Computed values

crystal  symmetry  system  theory  remark  result
Mo(110) surface with a 1/2 ML (2×1) oxygen overlayer in threefold sites  -  surface O atom (bonded to 3 Mo, and to Si of the adsorbate; 0.3 Å above the adsorbate-free surface's top heavy atom; one of 2 alike) beside reacted Si2Cl6 (split into Cl4Si2 (on O) and 2 × Cl (on Mo)), coverage 0.89 per nm²  PBEsol ΔSCF on r2SCAN+rVV10 geometries  its lab check passed, but had no case like this; other products may be lower  O 1s binding energy (referenced to the Fermi level, calibrated to one measured line) 531.90 eV
reaction Al(C2H5)(Cp)* → Al(Cp)* + C2H5* on Al-terminated Al3Ta(110)  -  -  r2SCAN+rVV10//rev-vdW-DF2  this method puts whole depositions too far uphill  energy change of the surface reaction, each species adsorbed on its own 0.26 eV
NiSi  Pnma  interstitial Si, having pushed one Ni off its site  RPBE + dilute-defect thermodynamics  not checked against measurements  effective E_f of the defect in stoichiometric material at low T 2.71 eV
Cl substituting for Ti at the coincidence interface of C54 TiSi2(001) with Si-terminated 3C-SiC(111)  -  one solute atom per 0.59 nm², matched at 3:7 surface cells, rotated by 10.7°, SiC strained by 1.6% and 1%, with a the shortest axis and c the longest  DFT (r2SCAN)  not checked against measurements; an idealized interface, with no sites tried inside the SiC; the two sides sheared, so it depends on the coverage; the solute relaxes over 1 Å off that site  lowest segregation energy, referenced to a substitutional site in bulk TiSi2 (negative values favour segregation) -3.63 eV
COH adsorbed on Si/Ti-terminated Ti5Si3(0001)  -  -  optB88-vdW//rev-vdW-DF2  the same calculation in rev-vdW-DF2 missed its lab check; the program warned about an electronic state  formation energy taking CH4(g), H2O(g) and H2(g) as reference states 0.85 eV
P adatom overlayer on Pt(111)  -  1.29 nm² cell  rev-vdW-DF2  -  adlayer formation energy per adsorbate at 0.8/nm², with gaseous PH3 and H2 as reference states -2.35 eV; adlayer formation energy per adsorbate at 2.3/nm², with gaseous PH3 and H2 as reference states -2.23 eV; adlayer formation energy per adsorbate at 4.7/nm², with gaseous PH3 and H2 as reference states -2.11 eV; adlayer formation energy per adsorbate at 5.4/nm², with gaseous PH3 and H2 as reference states -2.00 eV; adlayer formation energy per adsorbate at 6.2/nm², with gaseous PH3 and H2 as reference states -1.87 eV; adlayer formation energy per adsorbate at 7.0/nm², with gaseous PH3 and H2 as reference states -1.75 eV
amorphous HfO2 with 6.7 OH per nm²  -  reaction [C2H5O]* + HfCl4 → Cl* + [C2H5O]HfCl3 at a full inhibitor layer of ethanol (bound by EtOH + OH* → C2H5O* + H2O; 5.9 per nm²), 1.19 nm² cell  ωB97M-V//r2SCAN+rVV10  not checked against measurements; one patch of a glass that a learned potential made  net reaction energy with reactants and products at infinite separation -0.31 eV
amorphous oxide with a metal composition of In:Ga:Zn = 1:3:6  -  O atom (bonded to 2 In and 1 Zn; 2.92 Å from the defect) at an O vacancy holding one H (charge +1; as H on metal; the missing O was bonded to 2 In, 1 Ga and 1 Zn; nearest metals In at 1.8 Å, Zn at 2.2 Å, Ga at 2.2 Å, In at 2.5 Å and Zn at 3.4 Å)  DFT (r2SCAN)  such values missed their lab check; a learned potential made the glass; includes a lasting rearrangement of the glass  C_Q (e²qQ/h) of ¹⁷O 3.54 MHz; electric field gradient asymmetry parameter 0.85
a-InGaO (In:Ga = 3:1)  -  In atom (bonded to 5 O; 3.58 Å from the defect) at an O vacancy (charge +2; the missing O was bonded to 1 In and 2 Ga; nearest metals Ga at 2.1 Å, In at 2.3 Å, Ga at 2.8 Å, In at 3.4 Å and Ga at 3.4 Å)  DFT (r2SCAN)  such values missed their lab check, which had only other elements; a learned potential made the glass; includes a lasting rearrangement of the glass  ¹¹⁵In nuclear quadrupole coupling constant (C_Q) -326 MHz; electric field gradient asymmetry parameter 0.68
niobium(III) nitride  P-6m2  Ru on the Nb site (RuNb)  PBEsol on r2SCAN geometries  not checked against measurements  dissolution energy of Ru with elemental bulk Ru and Nb as reference states 3.72 eV
near-interfacial (V_O + NH) defect in a-SiO2/a-InGaZnO4 heterostructure model 2  -  3.2 Å into the amorphous InGaZnO4 from interface 1  hybrid DFT (HSE06)  one site in one model; the passivant doesn't stay bonded at the defect  M_tot (spin) for charge state 0 0.00 μB
magnesium monoxide  Fm-3m  O knock-on, bonded to 6 Mg, 184-atom cell at 0 K, kicked about 3° off [111], 53° from pointing at a bonded neighbour, on a line that passes 0.2 Å from the Mg atom 3.6 Å ahead  r2SCAN molecular dynamics  not checked against measurements  excess energy of the relaxed damaged cell over the undamaged cell following a recoil of 67.5 eV 10.05 eV; excess energy of the relaxed damaged cell over the undamaged cell following a recoil of 74 eV 19.75 eV
SiH3 on the (111) surface of iridium precovered with 7.8 silicon atoms per nm²  -  1.03 nm² cell  optB88-vdW//rev-vdW-DF2  the same calculation in rev-vdW-DF2 missed its lab check on clean surfaces  reaction energy of formation from gaseous SiH4 and gaseous H2 -0.76 eV
O impurity at the (11-21) symmetric tilt boundary with [1-100] tilt axis in hexagonal close-packed Ti  -  one solute atom per 0.74 nm²  RPBE  the same calculation in r2SCAN missed its lab check  lowest segregation energy, referenced to an interstitial site in bulk Ti (negative values favour segregation) -0.08 eV
the Cu adatom on fcc Cu(210)  -  in a larger cell of 180 sites, ideal cut  RPBE  the same calculation in r2SCAN missed its lab check; this ideal face wouldn't be stable in equilibrium  Em∥, migration barrier in the [001] direction 0.60 eV; hopping barrier across [001] 0.75 eV
Y5Si3  P63/mcm  r2SCAN structure  LAK  -  ρλ along the a axis at constant λ 47.9 ×10⁻¹⁶ Ω m²; product of bulk resistivity and electron mean free path for current along c, with constant mean free path 34.0 ×10⁻¹⁶ Ω m²; ratio λ/⟨σ⟩ of mean free path to direction-averaged conductivity (constant λ) 42.1 ×10⁻¹⁶ Ω m²
amorphous Al2O3 surface bearing 7.2 OH groups per nm²  -  reaction O-[C3H9Si]* + AlMe3 → O-AlMe2* + [C3H9Si]Me (AlMe3 = trimethylaluminium) at a full inhibitor layer of (dimethylamino)trimethylsilane (bound by SiMe3(NMe2) + H* → SiC3H9* + C2H7N; 2.7 per nm²), less one molecule per cell,, 1.11 nm² cell, gas at 10 Pa  transition-state theory on rev-vdW-DF2//r2SCAN+rVV10  not checked against measurements; from a constrained structure, not a true saddle; one patch of a glass that a learned potential made; the slab has a lower form; with estimated vibrations  base-10 logarithm of the unimolecular rate constant from the adsorbed state in s⁻¹ at 250 °C -6.7
SiC (polytype 3C, space group F-43m, dopant Bi, C-site dopant occupancy 3.7%, concentration 1.8×10²¹ cm⁻³)  -  periodic array of neutral dopants, at the undoped r2SCAN lattice, no spin-orbit coupling  LAK on r2SCAN geometries  not checked against measurements  doping-induced conduction band edge shift (aligned at the host cores) -0.336 eV; retained spectral weight at the conduction band minimum (CBM) 89 %; atom-projected weight of Bi at the conduction band edge EC 4.7 %
cristobalite-like germanium(IV) selenide  I-42d  interstitial C atom (C_i)  r2SCAN+rVV10 with HSE06 band edges  a lower state may be missing  ZPL position for hole capture by a center of charge -1 1.85 eV; Franck–Condon relaxation energy on hole trapping by the -1 charge state 0.27 eV; average phonon energy ⟨ħω⟩ for hole trapping at a defect of charge -1 55 meV; classical activation energy for non-radiative capture of a hole by the defect with charge -1 2.27 eV; PL FWHM (300 K, hole capture, initial charge -1) 0.33 eV
unimolecular gas-phase decomposition of Si(OSiH3) to Si + SiH3O  -  -  ωB97M-V//ωB97X-D3(BJ)  not checked against measurements  ΔE_diss(0 K) 5.22 eV
a free-standing (110) film of 8 cation layers cut from anatase (I41/amd) TiO2  -  bare  HSE06 on r2SCAN+rVV10 geometries  this method missed its lab check; the k-mesh can miss a band edge  bulk-referenced ionization potential (average of the two surfaces) 7.92 eV
cation-codoped polar orthorhombic HfO2 containing Gd (12.5% of cation sites) and Ta (12.5% of cation sites)  -  stress-free, one quasi-random Hf24Gd4Ta4O64 cell  r2SCAN+rVV10  -  density 10.247 g/cm3; effective polar-mode frequency 294 cm^-1
amorphous InGaZnO4  -  O atom (bonded to 1 In, 2 Ga and 1 Zn; 3.65 Å from the defect) at an O vacancy holding one H (charge -1; as H on metal; the missing O was bonded to 1 In, 1 Ga and 2 Zn; nearest metals Ga at 1.7 Å, Zn at 2.0 Å, Zn at 2.4 Å, In at 3.1 Å and Ga at 3.2 Å)  LAK on r2SCAN geometries  such values missed their lab check; a learned potential made the glass; it may ionize in a larger cell; metals trap two of the electrons, and in HSE06 such forms are almost never as stable as charge +1  C_Q (e²qQ/h) of ¹⁷O -2.49 MHz
amorphous In-Ga-Zn oxide (In:Ga:Zn = 2:1:3)  -  Zn atom (bonded to 4 O at 1.98 to 2.06 Å), defect-free, quenched sample 1  HSE06 on r2SCAN geometries  such values missed their lab check; a learned potential made the glass  ⁶⁷Zn NMR quadrupolar coupling parameter C_Q 13.5 MHz